DFT results

Formula  Space group  Case  Method  Remark  Result
SiC  P-6m2  -1.5% biaxial strain in (0001), no Poisson relaxation  rev-vdW-DF2  -  nearest-neighbor distance averaged over all atoms 1.764 Å; minimum distance from Si to its nearest neighbors 1.764 Å; maximum first-shell Si–neighbour separation r_max 1.764 Å
C15 ZrMo2  Fd-3m  +2.4% biaxial strain in (001), no Poisson relaxation  DFT (PBEsol)  -  nearest-neighbor distance averaged over all atoms 2.842 Å; minimum distance from Mo to its nearest neighbors 2.694 Å; maximum first-shell Mo–neighbour separation r_max 2.726 Å
V3Sb  Pm-3n  on the lattice of Nb3Sb  DFT (PBEsol)  -  nearest-neighbor distance averaged over all atoms 2.696 Å; mean bond length between the V site and its 14 nearest neighbours 3.043 Å
rock-salt BaS  Fm-3m  -2.4% biaxial strain in (110), no Poisson relaxation  DFT (PBEsol)  -  nearest-neighbor distance averaged over all atoms 3.094 Å; minimum distance from S to its nearest neighbors 3.094 Å; maximum first-shell S–neighbour separation r_max 3.133 Å
NiCu  R-3m  lattice parameters set to PtCu values  DFT (PBEsol)  -  nearest-neighbor distance averaged over all atoms 2.637 Å; mean bond length between the Ni site and its 12 nearest neighbours 2.666 Å
InGaO3 II  -  +1.6% uniaxial deformation along [0001], cell otherwise fixed  DFT (PBEsol)  -  nearest-neighbor distance averaged over all atoms 2.005 Å; minimum distance from Ga to its nearest neighbors 1.922 Å; maximum first-shell Ga–neighbour separation r_max 1.989 Å
Mo2RuCu  P4mm  lattice parameters set to Ti2RuCu values  DFT (r2SCAN)  -  nearest-neighbor distance averaged over all atoms 2.635 Å; mean bond length between the Mo site and its 14 nearest neighbours 2.849 Å
SrPd5  P6/mmm  on the lattice of SrAg5  DFT (PBEsol)  -  nearest-neighbor distance averaged over all atoms 2.878 Å; avg. 1NN shell distance (Pd site) 2.806 Å
α-NbPd3  -  [001], [110] shear strain component = +2.4%  DFT (PBEsol)  -  nearest-neighbor distance averaged over all atoms 2.740 Å; minimum distance from Pd to its nearest neighbors 2.738 Å; maximum first-shell Pd–neighbour separation r_max 2.804 Å
rock-salt ZrC  -  [110], [001] shear strain component = +3.38%  DFT (PBEsol)  -  nearest-neighbor distance averaged over all atoms 2.335 Å; minimum distance from Zr to its nearest neighbors 2.335 Å; maximum first-shell Zr–neighbour separation r_max 2.335 Å
A15 Cr3Ge  -  lattice parameters set to Cr3Si values  DFT (PBEsol)  -  nearest-neighbor distance averaged over all atoms 2.298 Å; mean bond length between the Ge site and its 12 nearest neighbours 2.496 Å
V3Sn  Pm-3n  lattice parameters set to Nb3Sn values  DFT (r2SCAN)  -  nearest-neighbor distance averaged over all atoms 2.731 Å; mean bond length between the V site and its 14 nearest neighbours 3.083 Å
PtCuAl3  P3m1  lattice parameters set to NiCuAl3 values  DFT (PBEsol)  -  nearest-neighbor distance averaged over all atoms 2.401 Å; mean bond length between the Pt site and its 11 nearest neighbours 2.571 Å
zinc-blende CdSe  F-43m  +1.6% biaxial strain in the (001) plane, other dimensions held  DFT (PBEsol)  -  nearest-neighbor distance averaged over all atoms 2.665 Å; minimum distance from Cd to its nearest neighbors 2.665 Å; maximum first-shell Cd–neighbour separation r_max 2.665 Å
ZrSiC2  P3m1  -4.5% biaxial strain in (0001), no Poisson relaxation  DFT (r2SCAN)  -  nearest-neighbor distance averaged over all atoms 1.907 Å; minimum distance from Si to its nearest neighbors 1.823 Å; maximum first-shell Si–neighbour separation r_max 1.928 Å
NbTa2CN2  P-6m2  on the lattice of NbW2CN2  DFT (PBEsol)  -  nearest-neighbor distance averaged over all atoms 2.183 Å; mean bond length between the Ta site and its 6 nearest neighbours 2.199 Å
NaCl-type BaTe  -  +1.5% uniaxial deformation along [110], cell otherwise fixed  DFT (PBEsol)  -  nearest-neighbor distance averaged over all atoms 3.474 Å; minimum distance from Ba to its nearest neighbors 3.474 Å; maximum first-shell Ba–neighbour separation r_max 3.501 Å
zinc-blende AlP  F-43m  +2.4% uniaxial deformation along [001], cell otherwise fixed  DFT (PBEsol)  -  nearest-neighbor distance averaged over all atoms 2.387 Å; minimum distance from Al to its nearest neighbors 2.387 Å; maximum first-shell Al–neighbour separation r_max 2.387 Å
ZrTiW2N4  I-4m2  on the lattice of ZrTiNb2N4  DFT (r2SCAN)  -  nearest-neighbor distance averaged over all atoms 2.179 Å; mean bond length between the W site and its 6 nearest neighbours 2.205 Å
AlB2N2P  P3m1  -3% biaxial strain in (0001), no Poisson relaxation  DFT (r2SCAN)  -  nearest-neighbor distance averaged over all atoms 1.636 Å; minimum distance from Al to its nearest neighbors 1.813 Å; maximum first-shell Al–neighbour separation r_max 1.813 Å
VB2  P6/mmm  lattice parameters set to TaB2 values  DFT (PBEsol)  -  nearest-neighbor distance averaged over all atoms 1.995 Å; mean bond length between the V site and its 12 nearest neighbours 2.423 Å
K2AuP  Cmcm  lattice parameters set to K2AgP values  DFT (PBEsol)  -  nearest-neighbor distance averaged over all atoms 2.850 Å; mean bond length between the Au site and its 2 nearest neighbours 2.401 Å
Ti2CN  P4/mmm  lattice parameters set to Zr2CN values  DFT (PBEsol)  -  nearest-neighbor distance averaged over all atoms 2.305 Å; mean bond length between the Ti site and its 6 nearest neighbours 2.306 Å
LiI  Cmcm  lattice parameters set to InI values  DFT (r2SCAN)  -  nearest-neighbor distance averaged over all atoms 2.674 Å; mean bond length between the Li site and its 7 nearest neighbours 3.541 Å
ScGaAlN3  I4mm  [110], [001] shear strain component = +1.5%  DFT (PBEsol)  -  nearest-neighbor distance averaged over all atoms 2.029 Å; minimum distance from Sc to its nearest neighbors 2.157 Å; maximum first-shell Sc–neighbour separation r_max 2.192 Å
Cu2MoRu  P4/mmm  lattice parameters set to Ti2MoRu values  DFT (PBEsol)  -  nearest-neighbor distance averaged over all atoms 2.650 Å; mean bond length between the Cu site and its 14 nearest neighbours 2.851 Å
tetragonal Pt2Si  -  +1% biaxial strain in (001), no Poisson relaxation  DFT (PBEsol)  -  nearest-neighbor distance averaged over all atoms 2.479 Å; minimum distance from Si to its nearest neighbors 2.479 Å; maximum first-shell Si–neighbour separation r_max 2.479 Å
CaGaSiH  P3m1  under biaxial strain of +3% in the (0001) plane  DFT (PBEsol)  doubtful  nearest-neighbor distance averaged over all atoms 2.096 Å; ε⊥ (normal to the (0001) plane) -1.995 %
InBAs2  R3m  on the lattice of GaBAs2  DFT (PBEsol)  -  nearest-neighbor distance averaged over all atoms 2.142 Å; mean bond length between the In site and its 4 nearest neighbours 2.444 Å
ε-TaN  P-62m  [11-20], [1-100] shear strain component = +1.5%  DFT (PBEsol)  -  nearest-neighbor distance averaged over all atoms 2.074 Å; minimum distance from Ta to its nearest neighbors 2.032 Å; maximum first-shell Ta–neighbour separation r_max 2.158 Å
ordered Si0.5Ge0.25Sn0.25  P-4m2  +2% biaxial strain in (001), no Poisson relaxation  DFT (PBEsol)  -  nearest-neighbor distance averaged over all atoms 2.504 Å; minimum distance from Ge to its nearest neighbors 2.473 Å; maximum first-shell Ge–neighbour separation r_max 2.473 Å
ScN  P6_3mc  lattice parameters set to GaN values  DFT (PBEsol)  -  nearest-neighbor distance averaged over all atoms 1.939 Å; mean bond length between the Sc site and its 4 nearest neighbours 1.947 Å